Simulation summary

Eu1 K1 O8 S2 (P-1); HSE06 hybrid DFT; calculated minimum direct band gap 2.78 eV